m-ZrO2, Y-Ge pair (YZr–GeZr), q = 0, S = 1/2, approximately C1 symmetry | PBEsol on HSE06 geometries (remark: a lower, rearranged state exists) | summed spin population Σρ(Ge): 0.00 electrons | summed spin population Σρ(O): 1.01 electrons | summed spin population Σρ(Y): 0.01 electrons | summed spin population Σρ(Zr): -0.02 electrons
zinc-blende SiGe (space group F-43m), vanadium interstitial, ordered alloy, charge state +1, spin S = 2, near-Td | PBEsol on HSE06 geometries (remark: the ground state is unsure; not a gapped ground state in this method) | summed spin population Σρ(Ge): 0.90 electrons | summed spin population Σρ(Si): 0.88 electrons | summed spin population Σρ(V): 2.21 electrons
hexagonal La2O3 (space group P-3m1), Si-Ge pair (SiLa–GeLa), q = +1, S = 1/2, approximately C1 symmetry | DD-PBE0 on HSE06 geometries (remark: this charge is never the stable one) | summed spin population Σρ(Ge): 0.49 electrons | summed spin population Σρ(La): 0.03 electrons | summed spin population Σρ(O): 0.48 electrons | summed spin population Σρ(Si): 0.00 electrons
alpha-quartz GeO2, H-vacancy pair (H_i–V_Ge), q = 0, S = 1/2, approximately C1 symmetry | PBEsol on HSE06 geometries | summed spin population Σρ(Ge): -0.01 electrons | summed spin population Σρ(H): 0.00 electrons | summed spin population Σρ(O): 1.01 electrons